DFT results

r²SCAN+rVV10 with HSE06 band edges gives face-centered cubic Ag(110) on a triclinic In₄Sn₃O₁₂(001) substrate (remark: this method failed a lab check: a barrier's change between two metals on one substrate) a barrier height Φ_Bn of -0.19 eV and a barrier height Φ_Bp of 2.97 eV. r²SCAN+rVV10 predicts that the RuAl(110)/CdF₂(110) interface has a vertical distance across the interface of 1.38 Å. r²SCAN+rVV10 gives Fm-3m Ni(110) on F-43m SiC(110) a smallest cross-interface atomic separation of 1.95 Å and a dipole potential step across the interface of -0.97 eV. r²SCAN+rVV10 gives an orthorhombic ScAlN₂(110) [wurtzite (10-10)]/hexagonal CdS(112̄0) stack an interface separation energy of 1.18 J m⁻², a smallest cross-interface atomic separation of 2.16 Å and a dipole potential step across the interface of -1.45 eV. r²SCAN+rVV10 gives a rhombohedral Ga₂O₃(0001)/α-W(111) stack (remark: an idealized interface; this method failed its lab check) a reciprocal of the frozen-ion interface capacitance per unit area of -1.0 m²/F and a clamped-ion EOT penalty of -0.3 Å. r²SCAN+rVV10 gives a perovskite YScO₃(110)/rhombohedral MgTiO₃(011̄2) stack an interface separation energy of 2.01 J m⁻², a smallest cross-interface atomic separation of 1.80 Å and a dipole potential step across the interface of -0.99 eV. HSE06+SOC predicts that a MgS₀.₁₂₅Se₀.₈₁₂₅Te₀.₀₆₂₅/InP heterostructure on a (110) InP substrate (remark: this method failed a lab check: barrier for electrons) has a conduction band offset ΔE_c (positive if lower in the first layer) of -0.749 eV. HSE06 gives tin impurity on the Si site at the C49 TiSi₂(131)/Si(111) interface (1.3×10¹⁴ cm⁻²) (remark: a nearly equal site gives another shift; an idealized interface; the same calculation in r2SCAN failed its lab check) an energy with respect to the main interfacial site when replacing Si in the silicon interior of 0.36 eV, an E_rel (substitutional, Si atomic layer 3, main interface site = 0) of 0.11 eV, an energy change on moving the impurity from the main interface site to a substitutional site in the second atomic layer of Si of 0.00 eV, an E(Si site, 1st atomic layer of Si) − E(main interface site) of 0.06 eV and an E_bulk − E_interface for a substitutional dopant on the Si site of C49-TiSi₂, with E_interface taken at the main interface site of 1.10 eV.